Calculations on Ca2Ni3CuSnSi (P3m1) with MACE-MPA-0 (machine-learned potential) yield an atomic volume of 19.0 Å^3/atom.

Calculations on ordered Mg0.5Zn0.5O (I-42d) (biaxially strained by +0.75% in the (001) plane) with LDA yield a hole conductivity effective mass (directional harmonic mean) of 0.945 m0, an energy difference ΔE with respect to the unstrained lattice of 0.346 meV/atom and a mean in-plane normal stress in the tension-positive convention of 0.621 GPa.

With GGA-PBEsol, we obtain for KNaNb2O6 (Cm) (remark: without LO-TO splitting) a highest Γ-point phonon frequency of 880 1/cm.

Calculations on Ca2Co2SiN (Immm) with MACE-MPA-0 (machine-learned potential) yield a bulk modulus K of 74 GPa.